Calculated properties

Compound	Symmetry	System	Theory	Carbon Bader net charge at a total defect charge of +1 [e]
2H-MoSe2	P63/mmc	interstitial C	r²SCAN+rVV10	-1.05